DFT results

Q: What does r2SCAN meta-GGA give for Al$_{5}$As$_{2}$P$_{2}$Sb in C2, no. 5 (with the lattice vectors of Ga$_{5}$P$_{2}$As$_{2}$Sb)?
A: The avg. NN distance r$_{NN}$ is 2.413 Å and the Al-site bond length averaged over the 4 nearest neighbours is 2.458 Å.

Q: What does r2SCAN meta-GGA give for AuCu3Sn4 in P-3m1 (+1% uniaxial strain along [11-20], other dimensions held)?
A: The avg. NN distance r$_{NN}$ is 2.625 Å, the d$_{min}$(Sn–first shell) is 2.713 Å and the d$_{max}$ from Sn to its first coordination shell is 2.845 Å.

Task: estimate the r2SCAN meta-GGA result for Nb$_{7}$Ni in R$\bar{3}$m, no. 166 (under uniaxial strain of +1% in the [11$\bar{2}$0] direction, other dimensions fixed).
Answer: avg. NN distance r$_{NN}$ 2.749 Å, d$_{min}$(Nb–first shell) 2.679 Å and d$_{max}$ from Nb to its first coordination shell 3.290 Å

Task: estimate the r2SCAN meta-GGA result for C$_{2}$SeTeTi$_{4}$ in P$\bar{6}$m2, no. 187 (with the lattice vectors of Zr$_{4}$C$_{2}$TeSe).
Answer: avg. NN distance r$_{NN}$ 2.461 Å and Ti-site bond length averaged over the 3 nearest neighbours 2.296 Å

Q: What does r2SCAN meta-GGA give for As$_{2}$Ga$_{2}$In$_{3}$Sb$_{3}$ in C2, no. 5 (with the lattice vectors of In$_{3}$Ga$_{2}$P$_{2}$Sb$_{3}$)?
A: The avg. NN distance r$_{NN}$ is 2.542 Å and the As-site bond length averaged over the 4 nearest neighbours is 2.572 Å.

Task: estimate the r2SCAN meta-GGA result for BCaNPd in P4/nmm, no. 129 (+3% (110) biaxial strain, out-of-plane dimension fixed).
Answer: avg. NN distance r$_{NN}$ 1.888 Å, d$_{min}$(B–first shell) 1.370 Å and d$_{max}$ from B to its first coordination shell 1.370 Å

Task: estimate the r2SCAN meta-GGA result for Ir$_{7}$Ni$_{2}$Rh in P3m1, no. 156 (under uniaxial strain of +3% in the [0001] direction, other dimensions fixed).
Answer: avg. NN distance r$_{NN}$ 2.659 Å, d$_{min}$(Ni–first shell) 2.601 Å and d$_{max}$ from Ni to its first coordination shell 2.710 Å

Q: What does r2SCAN+rVV10 give for InGaSSe2 in P3m1 (on the lattice of InSbSSe2)?
A: The avg. NN distance r$_{NN}$ is 2.643 Å and the Ga-site bond length averaged over the 6 nearest neighbours is 2.688 Å.